Calculated properties

[r2SCAN on r2SCAN+rVV10 geometries] freestanding (001)-oriented monoclinic HfO2 (P21/c) thin film with a thickness of 6 cation layers, 2×1 cell, bare, doped with 1 Ti for Hf per 53 Å² cell, dopants in the outermost cation layer (remark: the same calculation in r2SCAN+rVV10 missed its lab check): segregation energy from the film's middle (negative if favorable) = -0.571 eV per Ti
[scalar-relativistic PBE0] isolated neutral Mo–Tc diatomic system, state: lowest found, energy reference: free atoms (remark: not checked against measurements): interaction energy (0.3 Å apart) = 10713.6 eV, interaction energy (0.35 Å apart) = 7307.2 eV, interaction energy (0.4 Å apart) = 5157.5 eV, interaction energy (0.45 Å apart) = 3617.1 eV, interaction energy (0.5 Å apart) = 2611.8 eV, interaction energy (0.6 Å apart) = 1474.6 eV